Simulation summary

We ran r²SCAN on tetragonal Ti$_{3}$MoNi$_{2}$ intermetallic in P4/mmm and found that its formation energy from the elements is -0.28 eV atom⁻¹.
When a neutral In monovacancy (11-fold site) in tetragonal ZrIrIn$_{5}$ intermetallic in P4/mmm (supercell size: 28 atoms) is calculated with HSE, the density of states within about 0.4 eV of the Fermi energy is 0.309 states/eV per atom.